{"formula": "RaRuCl6", "sg": "C2/c", "xc": "r2SCAN+rVV10", "valence-band separation E_v1 − E_v2 within the VBM spin channel [eV]": 0.02}
{"formula": "rhombohedral MnMgS2", "sg": "R3m, no. 160", "xc": "r2SCAN meta-GGA", "pressure derivative of the band gap [meV/GPa]": -51.9, "calculated change in band gap per unit volumetric strain [eV]": 3.14, "calculated dE_g^dir/d ln V [eV]": 3.05, "d ln M/d ln V": 0.16, "B [GPa]": 60.5}